{"compound": "interstitial F solute at the symmetric tilt grain boundary of θ-CuAl2 with boundary plane (101) and tilt axis [010]", "system": "one solute atom per 0.92 nm²", "method": "r2SCAN meta-GGA", "remark": "not checked against measurements; a lower structure of the clean boundary exists", "segregation energy from an interstitial site in bulk CuAl2 (negative if bound) (most stable site) [eV]": -0.66}